Simulation summary

1. Zr3AlN [Cmcm], +3% uniaxial strain along [001], other dimensions held: DFT (LDA) theoretical band gap 0.00 eV
2. SrIn2SnO6 [R-3, No. 148], +1% biaxial strain parallel to (0001): DFT (LDA) theoretical band gap 2.18 eV
3. Pd7Sn3 [C2/m], +2% biaxial strain in the (001) plane: optB86b-vdW theoretical band gap 0.00 eV
4. Rb2NaZnF6 [Fm-3m]: DFT (r2SCAN) theoretical band gap 0.00 eV
5. Y5ScFe2O2 [Amm2, No. 38]: HISS theoretical band gap 0.00 eV
6. wurtzite ZnSe, -2.25% strain along the [1-100] axis, no transverse cell relaxation: DFT (PBEsol) theoretical band gap 1.28 eV; vs experiment: unstrained ZnSe (wurtzite, P63mc): band gap = 2.8 eV (0 K, direct)
7. Li4CuCl5 [R3m, No. 160]: B3LYP theoretical band gap 4.00 eV
8. CdZn5S4Te2 [R3, No. 146]: DD-r2SCANH theoretical band gap 2.46 eV
9. Sn13C [Imm2, No. 44]: hybrid DFT (HSE06) theoretical band gap 0.00 eV
10. VPd2Au [R-3m, No. 166]: PBEsol+DMFT theoretical band gap 0.00 eV
11. C4H6N2S3 [P21/c, No. 14]: HSE06+D3 theoretical band gap 3.75 eV
12. MgAuSb [F-43m, No. 216], +2% biaxial strain parallel to (001): HSEsol theoretical band gap 0.00 eV
13. Hf6Al2PN [C2/m], on the lattice of Ti6Al2PN: HSEsol theoretical band gap 0.00 eV
14. C16H16N2Se4 [P-1, No. 2], at the lattice parameters of C16H16N2S4: DD-RSH-CAM theoretical band gap 3.09 eV
15. Ti2InSi [P4/mmm, No. 123], at the lattice parameters of Ti2InGa: HSE12s theoretical band gap 0.00 eV
16. Fe2CoNiGe8 [Immm, No. 71], +1.6% biaxial strain parallel to (010): PBEsol+DMFT theoretical band gap 0.00 eV